| Crystal | Space group | Case | Functional | Result |
|---|---|---|---|---|
| hexagonal molybdenum phosphide | - | - | WC | density of electronic states g(E) within roughly 0.2 eV on either side of the Fermi level 0.407 states/eV per atom; average Fermi velocity 6.015 10⁵ m/s |
| HfO2 | - | (100) film, about 9 Å thick, with Ti for the outermost Hf | DFT-LDA | E_vac − E_VBM 6.28 eV |
| ordered ZnS0.25Se0.25Te0.5 | Cm | - | GGA-PBE | hole eff. mass (directional harmonic avg.) 0.210 m₀; Hill shear modulus 25.62 GPa; VRH Young's modulus 65.88 GPa |
| cobalt disilicide (CoSi2) | R-3m | at a (111) biaxial strain of -1% | GGA-PBEsol | a 3.719 Å; lattice parameter c 9.279 Å |